First-principles data

We ran GFN1-xTB (tight binding) on B3 silver bromide and found that its compression modulus is 38 GPa. In experiments on AgBr (rock salt, Fm-3m), the bulk modulus is 40.6 GPa (single crystal, from stiffness constants).
We ran PBE+D3(BJ) on SbNbS4 (P2/m, no. 10) and found that its compression modulus is 39 GPa.